Calculated properties

Calculations on AlV3C2 (10-10) in P6_3/mmc (0.5 Al (out of VAl) termination above V (out of VC), C (out of VC), VAl0.5 (out of VAl) and VC) with r2SCAN yield an E_surf of 2.20 J/m2.

With HSE06, we obtain for diffusion of germanium-site scandium via germanium vacancies in rutile germanium dioxide in P4_2/mnm (q=-5) (remark: The guest and the vacancy have formal charges of one sign, so they may repel, and be kept together only by the definition) a migration barrier along [0 0 1] of 2.82 eV and a highest solute-jump saddle-point energy E_sp of 2.85 eV.